First-principles data

When the band of the antisymmetric Al-N stretch of NH bonded to three Al (one mode per cell) at the reacting site before the step O-H* + HfCl4 → O-HfCl3* + HCl on AlN(10-10), with one OH on each top Al and one H on each top N (0.9 nm² cell) is calculated with HSE06-D3(BJ) (remark: not checked against measurements; this method's intensities are noisy here, and weak ones by twofold or more; less sure, as it couples to atoms that were held), the IR intensity per cell with the field normal to the surface is 0.6 km/mol.
When the band of the in-plane vibration of H bonded to three Mo (the highest in wavenumber of 3 such; one mode per cell) at the reacting site before the step SiH2* → SiH* + H* (earlier: SiH4 dissociates at its bond to H, then the fragment gives H to the face) on pristine Mo(110) (simulation cell of 1.1 nm²) is calculated with r2SCAN+rVV10 (remark: not checked against measurements), the IR intensity per cell with the field normal to the surface is 0.1 km/mol.
When the band of the symmetric C-H stretch of CH2 bonded to C and O (3 modes per cell) at the reacting site after the step O-H* + Hf(OEt)4 → O-Hf(OEt)3* + EtOH on SiO$_{2}$(101) (α-cristobalite, 4.9 single silanols/nm²) (simulation cell of 1.6 nm²) is calculated with rev-vdW-DF2 (remark: not checked against measurements; the product may have lower forms), the IR intensity per cell with the field normal to the surface is 120 km/mol.
When the band of the symmetric N-H stretch of hydrogen-bonded NH2 bonded to Hf and Si (one mode per cell) at the reacting site before the step N-H* + N-HfCl3* → (N)2HfCl2* + HCl (earlier: HfCl4 binds at N-H and loses Cl as HCl) on β-Si3N4(0001) with 6.0 NH2 and 6.0 NH per nm² (1.5 nm² cell) is calculated with GGA-PBEsol (remark: not checked against measurements), the IR intensity per cell with the field normal to the surface is 0.2 km/mol.
When the band of the Ta-Cl stretch of Cl bonded to Hf and Ta (mixed with the Ta-Cl stretch of Cl bonded to Ta; one mode per cell) at the reacting site after the step O-H* + TaCl5 → O-TaCl4* + HCl on HfO$_{2}$(-111) (monoclinic, hydroxylated, terminal OH 2.3/nm², bridging OH 2.3/nm²) (simulation cell of 1.3 nm²) is calculated with rev-vdW-DF2 (remark: not checked against measurements; the product may have lower forms; less sure, as it couples to atoms that were held), the IR intensity per cell with the field normal to the surface is 4.1 km/mol.
When the band of the rock of CH2 bonded to C and S (mixed with the rock of CH3 bonded to C; one mode per cell) at the reacting site after the step EtSH → SEt* + H* (EtSH dissociates at a bond to H) on pristine Co(0001) (simulation cell of 0.8 nm²) is calculated with r2SCAN+rVV10 (remark: not checked against measurements; the product may have lower forms), the IR intensity per cell with the field normal to the surface is 0.1 km/mol.
We ran r2SCAN+rVV10 on the band of the Ru-F stretch of F bonded to Ru and W (mixed with the Ru-W stretch of W bonded to four F and three Ru; one mode per cell) at the reacting site before the step WF4* → WF3* + F* (earlier: WF6 dissociates at its bond to F, then the fragment gives F to the face) on pristine Ru(0001) (simulation cell of 1.0 nm²) (remark: not checked against measurements) and found that its IR intensity per cell with the field normal to the surface is 6.6 km/mol.
We ran GGA-PBEsol on the band of the bend of CH bonded to two C and Ru (the 4th highest in wavenumber of 5 such; 4 modes per cell) at the reacting site after the step Si-H* + Ru(EtCp)(dmpd) → Si-Ru(EtCp)* + Hdmpd (dmpd = 2,4-dimethylpentadienyl) on Si(100)-(2×1), with one H on each dimer atom (1.2 nm² cell) (remark: not checked against measurements; the product may have lower forms) and found that its IR intensity per cell with the field normal to the surface is 4.2 km/mol.
We ran r2SCAN+rVV10 on the band of the antisymmetric N-C stretch of CH3 bonded to N (3 modes per cell) at the reacting site after the step O-H* + Hf(NMe2)4 → O-Hf(NMe2)3* + HNMe2 on Ge(100)-(2×1) surface made up of H–Ge–Ge–OH dimers with all OH groups on one side of the row (simulation cell of 1.3 nm²) (remark: not checked against measurements; the product may have lower forms) and found that its IR intensity per cell with the field normal to the surface is 65 km/mol.
We ran rev-vdW-DF2 on the band of the Ge-H stretch of GeH bonded to three Si (one mode per cell) at the reacting site before the step O-H* + SiMe3(NMe2) → O-SiMe3* + HNMe2 on Si0.5Ge0.5(100), with OH on each dimer's Si and H on its Ge, on alternate sides of the row (1.2 nm² cell) (remark: not checked against measurements; one random arrangement of the alloy) and found that its IR intensity per cell with the field normal to the surface is 36 km/mol.
We ran GGA-PBEsol on the band of the C-H stretch of CH bonded to two C and W (the 2nd highest in wavenumber of 3 such; one mode per cell) at the reacting site after the step aniline → NHPh* + H* (aniline dissociates at a bond to H) on pristine W(110) (simulation cell of 1.1 nm²) (remark: not checked against measurements; the product may have lower forms) and found that its IR intensity per cell with the field normal to the surface is 1.0 km/mol.
When the band of the O-H stretch of hydrogen-bonded OH bonded to two Zn (one mode per cell) at the reacting site after the step O-H* + O-WF5* → (O)2WF4* + HF (earlier: WF6 binds at O-H and loses F as HF) on InGaZnO$_{4}$ (amorphous, surface OH: 6.9 nm⁻²) (simulation cell of 1.2 nm²) is calculated with GGA-PBEsol (remark: not checked against measurements; one small patch, and a learned potential made the glass; the product may have lower forms), the IR intensity per cell with the field normal to the surface is 83 km/mol.
We ran rev-vdW-DF2 on the band of the symmetric C-H stretch of CH3 bonded to Si (the higher in wavenumber of 2 such; 2 modes per cell) at the reacting site after the step SiMe3(NMe2) → SiMe3* + NMe2* on bare GaN(10-10) (1.0 nm² cell) (remark: not checked against measurements; the product may have lower forms) and found that its IR intensity per cell with the field normal to the surface is 10 km/mol.
When the band of the O-H stretch of OH bonded to two Al (the higher in wavenumber of 2 such; one mode per cell) on Al$_{2}$O$_{3}$ (amorphous, surface OH: 7.2 nm⁻²) (simulation cell of 1.1 nm²) is calculated with rev-vdW-DF2 (remark: not checked against measurements; one small patch, and a learned potential made the glass), the IR intensity per cell with the field normal to the surface is 27 km/mol.
When the band of the wag of SH2 bonded to Zn (mixed with the rock of SH2 bonded to Zn; the higher in wavenumber of 2 such; one mode per cell) at the reacting site before the step S-H* + SiMe3(NMe2) → S-SiMe3* + HNMe2 on one-third dissociated H$_{2}$S monolayer on zinc-blende ZnS(110) (one molecule per surface Zn, fragments SH and H) (simulation cell of 1.2 nm²) is calculated with r2SCAN+rVV10 (remark: not checked against measurements), the IR intensity per cell with the field normal to the surface is 0.0 km/mol.
When the band of the As-Si stretch of Si bonded to As and three C (one mode per cell) at the reacting site after the step SiMe3(NMe2) → SiMe3* + NMe2* on pristine GaAs(110) (simulation cell of 1.4 nm²) is calculated with r2SCAN+rVV10 (remark: not checked against measurements; the product may have lower forms), the IR intensity per cell with the field normal to the surface is 7.8 km/mol.